Calculated properties

When W3P2Se6F6 (P321) (gap: HSE06, wavelength: 589, thickness: 500) is calculated with r²SCAN with spin-orbit coupling, by independent particles and with the shift to HSE06's gap, the spread of the onset of absorption between polarisations with spin-orbit coupling is 1.20 eV, the limiting solar efficiency of a film 500 nm thick with spin-orbit coupling is 25.5 % and the electronic permittivity by independent particles with spin-orbit coupling is 6.83.

We ran r²SCAN with spin-orbit coupling, by independent particles and with the shift to HSE06's gap on Zn6Ge3Se5S7 (Cm) (gap: HSE06, wavelength: 589, thickness: 500) and found that its spread of the onset of absorption between polarisations with spin-orbit coupling is 0.00 eV, its absorption coefficient at 589 nm with spin-orbit coupling is 0.00 per μm, its limiting solar efficiency of a film 500 nm thick with spin-orbit coupling is 3.5 %, its electronic permittivity by independent particles with spin-orbit coupling is 5.91 and its Abbe number with spin-orbit coupling is 12.5.

When dolomite CaMg(CO3)2 (R-3) (gap: HSE06, wavelength: 589, thickness: 500) is calculated with r²SCAN with spin-orbit coupling, by independent particles and with the shift to HSE06's gap, the spread of the onset of absorption between polarisations with spin-orbit coupling is 0.00 eV, the absorption coefficient at 589 nm with spin-orbit coupling is 0.00 per μm, the electronic permittivity by independent particles with spin-orbit coupling is 2.64 and the Abbe number with spin-orbit coupling is 71.4.

When WSi2P4 (P63/mmc) (gap: HSE06, wavelength: 589, thickness: 500) is calculated with r²SCAN with spin-orbit coupling, by independent particles and with the shift to HSE06's gap, the spread of the onset of absorption between polarisations with spin-orbit coupling is 1.49 eV, the absorption coefficient at 589 nm with spin-orbit coupling is 10.74 per μm, the limiting solar efficiency of a film 500 nm thick with spin-orbit coupling is 15.1 % and the electronic permittivity by independent particles with spin-orbit coupling is 14.38.

We ran r²SCAN with spin-orbit coupling, by independent particles and with the shift to HSE06's gap on LiBi(CO3)2 (R-3) (gap: HSE06, wavelength: 589, thickness: 500) and found that its spread of the onset of absorption between polarisations with spin-orbit coupling is 0.00 eV, its absorption coefficient at 589 nm with spin-orbit coupling is 0.00 per μm, its electronic permittivity by independent particles with spin-orbit coupling is 3.84 and its Abbe number with spin-orbit coupling is 21.5.